First-principles data

formula  symmetry  functional  calculated least direct gap [eV]  experiment
GaF3  R-3c  optB88-vdW  4.98  band gap = 9.8 eV